Calculated properties

1. amorphous In-Ga-Zn-O (In:Ga:Zn = 1:1:2), In atom (bonded to 6 O; 3.81 Å from the defect) at an O vacancy (charge +2; the missing O was bonded to 2 In and 2 Zn; nearest metals Zn at 2.3 Å, In at 2.3 Å, In at 2.4 Å, Zn at 2.9 Å and Zn at 3.2 Å): HSE06 on r2SCAN geometries (remark: such values missed their lab check, which had only other elements; a learned potential made the glass; includes a lasting rearrangement of the glass; the sign means little, as η is near 1) C_Q(¹¹⁵In) 156 MHz
2. In-Ga-O in the amorphous phase (In:Ga at. ratio 1:2), In atom (bonded to 5 O; 3.35 Å from the defect) at an O vacancy (charge 0; the missing O was bonded to 2 Ga; nearest metals Ga at 1.6 Å, Ga at 1.7 Å, Ga at 2.6 Å, In at 3.3 Å and In at 3.5 Å): HSE06 on r2SCAN geometries (remark: such values missed their lab check, which had only other elements; a learned potential made the glass) C_Q(¹¹⁵In) 266 MHz
3. In-Ga-O in the amorphous phase (In:Ga at. ratio 1:1), In atom (bonded to 5 O; 3.45 Å from the defect) at an O vacancy holding one H (charge +1; as H on metal; the missing O was bonded to 1 In and 2 Ga; nearest metals Ga at 1.9 Å, Ga at 1.9 Å, In at 2.4 Å, In at 3.4 Å and Ga at 3.5 Å): LAK on r2SCAN geometries (remark: such values missed their lab check, which had only other elements; a learned potential made the glass) C_Q(¹¹⁵In) 153 MHz
4. In-Zn-O in the amorphous phase (In:Zn at. ratio 2:1), In atom (bonded to 5 O; 3.36 Å from the defect) at interstitial H (charge +1; as a hydroxyl; nearest metals In at 2.6 Å, In at 2.6 Å, In at 2.9 Å, In at 3.4 Å and In at 3.5 Å): LAK on r2SCAN geometries (remark: such values missed their lab check, which had only other elements; a learned potential made the glass; the sign means little, as η is near 1) C_Q(¹¹⁵In) -138 MHz
5. amorphous In-Ga-Zn oxide (In:Ga:Zn = 10:1:1), In atom (bonded to 5 O; 3.55 Å from the defect) at an O vacancy holding one H (charge +1; as H on metal; the missing O was bonded to 3 In and 1 Ga; nearest metals Ga at 1.9 Å, In at 2.3 Å, In at 2.5 Å, In at 2.8 Å and In at 3.5 Å): LAK on r2SCAN geometries (remark: such values missed their lab check, which had only other elements; a learned potential made the glass) C_Q(¹¹⁵In) -353 MHz
6. amorphous In-Ga-Zn-O (In:Ga:Zn = 2:3:1), In atom (bonded to 6 O; 3.98 Å from the defect) at an O vacancy with one H 4.2 Å away (charge -1; as H on metal; the missing O was bonded to 2 In and 2 Ga; the metals nearest to the vacant site are In at 1.6 Å, Zn at 1.8 Å, Ga at 1.9 Å, Ga at 3.1 Å and Ga at 3.6 Å): r2SCAN meta-GGA (remark: such values missed their lab check, which had only other elements; a learned potential made the glass; it may ionize in a larger cell; metals trap two of the electrons, and in HSE06 such forms are almost never as stable as charge +1) C_Q(¹¹⁵In) -243 MHz, asymmetry parameter η of the electric field gradient tensor 0.66
7. amorphous In-Ga-Zn oxide (In:Ga:Zn = 3:1:1), In atom (bonded to 7 O at 2.13 to 2.62 Å), defect-free, quenched sample 7: LAK on r2SCAN geometries (remark: such values missed their lab check, which had only other elements; a learned potential made the glass) C_Q(¹¹⁵In) -171 MHz
8. In-Zn-O in the amorphous phase (In:Zn at. ratio 1:2), In atom (bonded to 5 O; 3.67 Å from the defect) at interstitial H (charge +1; as a hydroxyl; nearest metals Zn at 2.2 Å, In at 2.5 Å, In at 2.7 Å, Zn at 2.8 Å and Zn at 2.9 Å): r2SCAN meta-GGA (remark: such values missed their lab check, which had only other elements; a learned potential made the glass) C_Q(¹¹⁵In) -169 MHz, asymmetry parameter η of the electric field gradient tensor 0.81
9. amorphous In-Ga-Zn-O (In:Ga:Zn = 3:2:1), In atom (bonded to 6 O at 2.04 to 2.35 Å) (the lower in coupling of 2 such), defect-free, melt-quenched sample 5: r2SCAN with semicore states (remark: such values missed their lab check, which had only other elements; a learned potential made the glass; the sign means little, as η is near 1) C_Q(¹¹⁵In) 220 MHz
10. In-Ga-O in the amorphous phase (In:Ga at. ratio 2:1), In atom (bonded to 6 O; 3.81 Å from the defect) at an O vacancy holding one H (charge +1; as H on metal; the missing O was bonded to 2 In and 1 Ga; nearest metals Ga at 1.9 Å, In at 2.3 Å, In at 2.6 Å, In at 3.2 Å and In at 3.4 Å): r2SCAN meta-GGA (remark: such values missed their lab check, which had only other elements; a learned potential made the glass) C_Q(¹¹⁵In) 219 MHz, asymmetry parameter η of the electric field gradient tensor 0.82
11. amorphous In-Ga-Zn oxide (In:Ga:Zn = 3:1:2), In atom (bonded to 6 O; 3.81 Å from the defect) at interstitial H (charge +1; as a hydroxyl; nearest metals In at 2.5 Å, Ga at 2.5 Å, In at 2.6 Å, In at 2.7 Å and Zn at 2.8 Å): LAK on r2SCAN geometries (remark: such values missed their lab check, which had only other elements; a learned potential made the glass) C_Q(¹¹⁵In) 274 MHz
12. amorphous In-Ga-Zn-O (In:Ga:Zn = 4:2:3), In atom (bonded to 5 O; to 6 O without the defect; 2.41 Å from the defect) at an O vacancy (charge 0; the missing O was bonded to 2 In and 2 Zn; nearest metals Zn at 1.8 Å, In at 1.9 Å, Zn at 2.1 Å, In at 2.4 Å and Ga at 3.4 Å): HSE06 on r2SCAN geometries (remark: such values missed their lab check, which had only other elements; a learned potential made the glass) C_Q(¹¹⁵In) 295 MHz
13. amorphous-phase In$_{2}$O$_{3}$, In atom (bonded to 5 O; 2.89 Å from the defect) at interstitial H (charge +1; as a hydroxyl; nearest metals In at 2.6 Å, In at 2.7 Å, In at 2.7 Å, In at 2.9 Å and In at 2.9 Å): HSE06 on r2SCAN geometries (remark: such values missed their lab check, which had only other elements; a learned potential made the glass) C_Q(¹¹⁵In) 108 MHz
14. In-Ga-O in the amorphous phase (In:Ga at. ratio 3:1), In atom (bonded to 6 O; 2.62 Å from the defect) at interstitial H (charge -1; as a hydroxyl; nearest metals Ga at 2.3 Å, In at 2.4 Å, Ga at 2.6 Å, In at 2.6 Å and In at 3.4 Å): r2SCAN meta-GGA (remark: such values missed their lab check, which had only other elements; a learned potential made the glass; it may ionize in a larger cell; metals trap two of the electrons, and in HSE06 such forms are almost never as stable as charge +1) C_Q(¹¹⁵In) 186 MHz, asymmetry parameter η of the electric field gradient tensor 0.51
15. amorphous In-Ga-Zn-O (In:Ga:Zn = 2:1:2), In atom (bonded to 5 O; 3.76 Å from the defect) at an O vacancy holding one H (charge -1; as H on metal; the missing O was bonded to 2 In and 2 Zn; nearest metals In at 2.0 Å, Zn at 2.0 Å, In at 2.1 Å, Zn at 2.3 Å and Ga at 3.4 Å): HSE06 on r2SCAN geometries (remark: such values missed their lab check, which had only other elements; a learned potential made the glass; it may ionize in a larger cell; metals trap two of the electrons, and in HSE06 such forms are almost never as stable as charge +1) C_Q(¹¹⁵In) 342 MHz
16. amorphous In-Ga-Zn-O (In:Ga:Zn = 1:3:6), In atom (bonded to 6 O at 2.15 to 2.28 Å), defect-free, melt-quenched sample 5: r2SCAN with semicore states (remark: such values missed their lab check, which had only other elements; a learned potential made the glass) C_Q(¹¹⁵In) 128 MHz
17. amorphous In-Ga-Zn oxide (In:Ga:Zn = 2:1:1), In atom (bonded to 6 O; to 5 O without the defect; 3.45 Å from the defect) at interstitial H (charge -1; as a hydroxyl; nearest metals Zn at 2.6 Å, In at 2.7 Å, In at 3.0 Å, In at 3.1 Å and In at 3.1 Å): HSE06 on r2SCAN geometries (remark: such values missed their lab check, which had only other elements; a learned potential made the glass; metals trap two of the electrons, and in HSE06 such forms are almost never as stable as charge +1; includes a lasting rearrangement of the glass) C_Q(¹¹⁵In) 201 MHz
18. amorphous In-Ga-Zn-O (In:Ga:Zn = 5:1:3), In atom (bonded to 6 O; 3.64 Å from the defect) at an O vacancy with one H 3.7 Å away (charge +1; as H on metal; the missing O was bonded to 3 In and 1 Zn; the metals nearest to the vacant site are Zn at 1.6 Å, In at 2.1 Å, In at 2.6 Å, Zn at 3.0 Å and In at 3.0 Å): LAK on r2SCAN geometries (remark: such values missed their lab check, which had only other elements; a learned potential made the glass) C_Q(¹¹⁵In) 202 MHz
19. amorphous In-Ga-Zn oxide (In:Ga:Zn = 2:1:3), In atom (bonded to 5 O; 3.59 Å from the defect) at interstitial H (charge -1; as a hydroxyl; nearest metals Zn at 2.4 Å, Zn at 2.5 Å, Ga at 2.5 Å, In at 2.8 Å and Ga at 3.0 Å): HSE06 on r2SCAN geometries (remark: such values missed their lab check, which had only other elements; a learned potential made the glass; metals trap two of the electrons, and in HSE06 such forms are almost never as stable as charge +1; includes a lasting rearrangement of the glass) C_Q(¹¹⁵In) 273 MHz
20. amorphous In-Zn oxide (In:Zn = 5:1), In atom (bonded to 5 O at 2.09 to 2.25 Å), defect-free, quenched sample 6: LAK on r2SCAN geometries (remark: such values missed their lab check, which had only other elements; a learned potential made the glass) C_Q(¹¹⁵In) 246 MHz
21. In-Zn-O in the amorphous phase (In:Zn at. ratio 1:1), In atom (bonded to 5 O; 3.71 Å from the defect) at an O vacancy (charge +2; the missing O was bonded to 1 In and 3 Zn; nearest metals In at 1.9 Å, Zn at 2.2 Å, Zn at 2.6 Å, Zn at 3.0 Å and Zn at 3.3 Å): HSE06 on r2SCAN geometries (remark: such values missed their lab check, which had only other elements; a learned potential made the glass; includes a lasting rearrangement of the glass) C_Q(¹¹⁵In) 149 MHz
22. amorphous In-Ga-Zn-O (In:Ga:Zn = 1:2:1), In atom (bonded to 5 O; 3.59 Å from the defect) at an O vacancy holding two H (charge 0; as two H on metals; the missing O was bonded to 2 Ga and 1 Zn; nearest metals Ga at 1.7 Å, Zn at 2.6 Å, Ga at 2.6 Å, Ga at 3.1 Å and Ga at 3.1 Å): r2SCAN meta-GGA (remark: such values missed their lab check, which had only other elements; a learned potential made the glass; includes a lasting rearrangement of the glass) C_Q(¹¹⁵In) -110 MHz, asymmetry parameter η of the electric field gradient tensor 0.83
23. amorphous In-Ga-Zn-O (In:Ga:Zn = 5:1:6), In atom (bonded to 5 O; 2.83 Å from the defect) at an O vacancy holding one H (charge +1; as H on metal; the missing O was bonded to 3 In and 1 Zn; nearest metals Zn at 2.0 Å, In at 2.3 Å, In at 2.4 Å, In at 2.8 Å and In at 2.8 Å): r2SCAN meta-GGA (remark: such values missed their lab check, which had only other elements; a learned potential made the glass; the sign means little, as η is near 1) C_Q(¹¹⁵In) -191 MHz, asymmetry parameter η of the electric field gradient tensor 0.99
24. amorphous In-Ga-Zn-O (In:Ga:Zn = 1:3:2), In atom (bonded to 6 O; to 5 O without the defect; 2.75 Å from the defect) at interstitial H (charge -1; as a hydroxyl; nearest metals Ga at 2.4 Å, Ga at 2.7 Å, Ga at 2.7 Å, In at 2.7 Å and In at 2.8 Å): r2SCAN meta-GGA (remark: such values missed their lab check, which had only other elements; a learned potential made the glass; metals trap two of the electrons, and in HSE06 such forms are almost never as stable as charge +1) C_Q(¹¹⁵In) 232 MHz, asymmetry parameter η of the electric field gradient tensor 0.25
25. amorphous In-Ga-Zn-O (In:Ga:Zn = 4:1:1), In atom (bonded to 6 O at 2.06 to 2.44 Å), defect-free, melt-quenched sample 7: LAK on r2SCAN geometries (remark: such values missed their lab check, which had only other elements; a learned potential made the glass; the sign means little, as η is near 1) C_Q(¹¹⁵In) 169 MHz
26. melt-quenched amorphous InGaZnO$_{4}$ (quench rate 270 K/ps), In atom (with a share of the trapped electrons; neighbours O at 2.09, 2.16, 2.23 and 2.49 Å; nearest metal In at 2.75 Å; 3.03 Å from the defect) at interstitial H (charge -1; as a hydroxyl; nearest metals Zn at 2.3 Å, Zn at 2.4 Å, In at 3.0 Å, Ga at 3.0 Å and In at 3.0 Å): HSE06 on r2SCAN geometries (remark: such values missed their lab check, which had only other elements; a learned potential made the glass; metals trap two of the electrons, and in HSE06 such forms are almost never as stable as charge +1) C_Q(¹¹⁵In) -295 MHz, asymmetry parameter η of the electric field gradient tensor 0.24